First-principles data

Q: What does r2SCAN meta-GGA give for MoS$_{6}$W$_{3}$ (Pm)?
A: The mean distance from Mo to its 8 nearest neighbours is 2.585 Å and the mean distance from W to its 8 nearest neighbours is 2.553 Å.

Q: What does r2SCAN meta-GGA give for V6MoWMn8 (Fmmm)?
A: The mean distance from Mo to its 8 nearest neighbours is 2.521 Å.